Calculated properties

An O atom (of a hydroxyl; neighbours Ga at 1.89 Å (which has 4 O), In at 2.33 Å (6 O), In at 2.35 Å (6 O); H at 1.003 Å; 1.0 Å from the defect) at interstitial H (charge +1; as a hydroxyl; nearest metals Ga at 2.3 Å, In at 2.4 Å, Ga at 2.6 Å, In at 3.0 Å and In at 3.4 Å) in amorphous In-Ga oxide (In:Ga = 2:1) was studied in LAK with a full core hole on r²SCAN geometries (remark: such values missed their lab check; a learned potential made the glass), where its shift of the onset of the O K-edge absorption (relative to the same atom without the defect) equals 1.82 eV and its shift of the centroid of the O K-edge absorption (relative to the same atom without the defect) equals 0.93 eV.
Within r²SCAN on r²SCAN+rVV10 geometries, the reaction Si-O + H2S → Si-SH + H-O of one molecule with one Si-O bond in CH2-bridged OSG (SiCOH) with CH2 at 25% of the bridging sites (modeled as Si32C16O48H32) (at one 1.64 Å bond picked for a low transition state, with the attacked Si bonded to 3 O and 1 C, and the leaving O to 2 Si at an angle of 135° to the bond) (remark: barely checked against measurements; the glass is a bond-switching model; probably about 0.2 eV too low, to judge by coupled cluster on molecules) is found to have a transition-state energy (relative to the free gas and the empty glass) of 1.74 eV and an activation barrier (from the molecule's lowest state beside the bond) of 1.60 eV.
Within ωB97X-D3(BJ), gaseous Sn(CH3N(CH3)NH)Cl is found to have a dipole moment of 3.39 D.
Within optB88-vdW//rev-vdW-DF2, the reaction Ir(EtCp)(chd)* + O* → Ir(cyclo[CH2CHCHCHCHCH])(EtCp)* + OH* on Ir(111) precovered with 5.0 O per nm² (1.61 nm² cell, chd: 1,3-cyclohexadiene) (remark: the same calculation in rev-vdW-DF2 missed its lab check on clean surfaces' barriers; the clean surface's cell may differ in width) is found to have an energy of the transition state less that on the clean surface, both relative to the gas of 0.11 eV.
Within r²SCAN+rVV10, SiMe3(NMe2) adsorbed on amorphous Ta2O5 with 4.7 OH per nm² (coverage 0.79 per nm², intact) (remark: one small patch, and a learned potential made the glass; the surface is metastable, as it has a lower form; at best metastable, as a reacted form is lower in r2SCAN+rVV10) is found to have a net Bader charge on the adsorbate of 0.09 e and a vacuum level shift on adsorption of -0.24 eV.
Within HSE06 ΔSCF on r²SCAN+rVV10 geometries, a surface Zr atom (bonded to 7 O, and to S of the adsorbate; 1.5 Å below the adsorbate-free surface's top heavy atom) beside reacted MeSH (split into CH3S (on Zr) and H (on O)) on bare monoclinic-phase ZrO2 (-111) substrate (coverage 0.75 per nm²) (remark: its lab check passed, but had no case like this; other products may be lower; less sure for a transition metal in a compound) is found to have a core-level Zr 3d5/2 binding-energy shift (relative to the substrate's own line) of 0.03 eV.
A surface Ga atom (bonded to 3 N, and to N of the adsorbate; level with the adsorbate-free surface's top heavy atom) beside intact adsorbed pyridine on bare GaN(10-10) (coverage 1.01 per nm²) was studied in r²SCAN ΔSCF on r²SCAN+rVV10 geometries (remark: its lab check passed, but had no case like this), where its core-level Ga 2p3/2 binding-energy shift (relative to the substrate's own line) equals 0.33 eV, its initial-state part of the Ga 2p3/2 shift (relative to the substrate's own line) equals 0.21 eV and its final-state (screening) part of the Ga 2p3/2 shift (relative to the substrate's own line) equals 0.12 eV.
Within r²SCAN on HSE06 geometries, the S(N)-C(N) complex in aluminum nitride (charge +1, spin 1/2, about Cs symmetry, nucleus: Al with 4 N at 1.88 to 1.90 Å, 4.76 Å from the atom with the most spin, mean of 2 alike) (remark: the isotropic part lacks core polarization) is found to have an isotropic ²⁷Al hyperfine coupling a of 4.42 MHz and an axial ²⁷Al hyperfine coupling b (A∥ = a + 2b) of 1.10 MHz.
Within hybrid DFT (HSE06), the Fe(Ga)-F(O) complex in monoclinic gallium oxide (charge 0, spin 2, on the O site with 3 Ga at a mean 1.91 Å and the Ga site with 6 O at a mean 2.00 Å, about C1 symmetry, nucleus: Fe with 5 O at 1.98 to 2.19 Å and 1 F at 2.26 Å, part of the defect and with the most spin) (remark: transition-metal guests' couplings missed their lab check; the orbital term is left out, and may be large) is found to have a principal ⁵⁷Fe hyperfine value (smallest in size) of -7.67 MHz, a principal ⁵⁷Fe hyperfine value (middle in size) of -23.8 MHz, a principal ⁵⁷Fe hyperfine value (largest in size) of -27.0 MHz and a core-polarization part of the isotropic ⁵⁷Fe hyperfine coupling of -31.2 MHz.
Within r²SCAN+rVV10, RP-phase Ba4Hf3O10 ((001) film at +2% biaxial strain, space group I4/mmm, the ideal Ruddlesden-Popper cell's axes a ≤ b) (remark: this method missed its lab check; functionals give different space groups; r2SCAN+rVV10 missed a lab check of how strain shifts anatase's soft mode) is found to have a soft-mode frequency along a of 98 cm-1, a soft-mode frequency along b of 98 cm-1, a soft-mode frequency along c of 118 cm-1, a soft-mode share of the ionic permittivity along a of 0.53, a soft-mode share of the ionic permittivity along b of 0.53 and a soft-mode share of the ionic permittivity along c of 0.14.
B1-phase AlN with Zn occupying 4.17% and Sn occupying 4.17% of cation sites (stress-free, one quasi-random Al44Zn2Sn2N48 cell) was studied in r²SCAN+rVV10 (remark: not checked against measurements), where its lattice constant a equals 4.076 Å.
Within PW6B95-D3(BJ)//ωB97X-D3(BJ), the gas-phase reaction NiCl2 + HI → NiClI + HCl (remark: the same calculation in ωB97M-V missed its lab check on transition metals' reaction enthalpies) is found to have a reaction enthalpy at 298 K of -20.6 kJ/mol.
Within HISS, an O vacancy near the interface of HfO2 on In-terminated InP(001) (0.3 Å into the amorphous HfO2 from interface 1, the upper cation-terminated (001) face of InP against HfO2, at a site bonded to 1 Hf + 2 In, Fermi level at the VBM of InP, against O2 molecules) (remark: one site in one model; includes a wider rearrangement of the stack; not converged with the cell's size; a lower structure may be missing; not checked against measurements) is found to have a formation energy (charge +2) of -1.07 eV.
Within DFT (r2SCAN), Ir(Ru) in RuTi in Pm-3m is found to have a Bader charge of Ir of -1.91 e, a magnetic moment of Ir of 0 μB, a relaxation volume of 0.4 Å³, a shortest Ir-Ti distance of 2.68 Å and a shortest Ir-Ru distance of 3.06 Å.
Within r²SCAN with a full core hole, an O atom (neighbours Ga at 1.89 Å (which has 4 O), Ga at 1.91 Å (4 O), Ga at 1.96 Å (5 O); 2.47 Å from the defect) at an O vacancy (charge +2; the missing O was bonded to 3 Ga; nearest metals Ga at 2.2 Å, Ga at 2.2 Å, Ga at 2.8 Å, Ga at 3.3 Å and Zn at 3.4 Å) in amorphous gallium-zinc oxide (2:1 Ga:Zn) (1 eV broadening, energy scale calibrated to ZnO's measured peak) (remark: such values missed their lab check; a learned potential made the glass; includes a lasting rearrangement of the glass) is found to have an onset of the O K-edge absorption (where the cross-section reaches 0.25 Mb) of 532.05 eV, a centroid of the O K-edge absorption (over 528 to 548 eV) of 539.00 eV, a peak energy of the O K-edge absorption (1st of 3 peaks) of 534.6 eV, a peak energy of the O K-edge absorption (2nd of 3 peaks) of 537.9 eV and a peak energy of the O K-edge absorption (3rd of 3 peaks) of 541.6 eV.
Within r²SCAN+rVV10, the reaction O-H* + LaCp3 → O-La(C5H5)2* + CpH (first ligand exchange) on α-cristobalite SiO2(101) with 4.9 single silanols per nm² (1.63 nm² cell) is found to have a zero-point correction to the activation barrier (from the adsorbed state) of -0.14 eV, a zero-point correction to the transition-state energy (relative to the separated reactants) of -0.13 eV, a zero-point correction to the adsorption energy before reaction of 0.01 eV and a zero-point correction to the reaction energy (from the separated reactants to the separated products) of -0.03 eV.